Task: estimate the r2SCAN+rVV10 result for La3BiTe2 (space group Immm).
Answer: bulk modulus 58 GPa